Calculated properties

Crystal	Symmetry	System	Method	Result
orthorhombic In3SbP2As2	Amm2	on the lattice of In3GaP2As2	PET-MAD-S 1.6 (machine-learned potential)	min. optical phonon freq. at Γ (imag. as negative) 17.44 cm-1
cubic yttrium indium bismuth carbide (Y6InBiC2)	Fm-3m	-	HSE06 hybrid DFT	V/N 23.5 A^3/atom